Simulation summary

At the r2SCAN level, Ag7MgZn4 (P-1) (remark: metallic, and in good metals electrons carry most of the heat) shows a bulk over shear modulus of 3.50, a longitudinal sound speed of 3.88 km/s, a transverse sound speed of 1.77 km/s, a mean sound speed of 1.99 km/s, a Debye temperature of 234 K and a minimum lattice thermal conductivity of 0.64 W/(m K).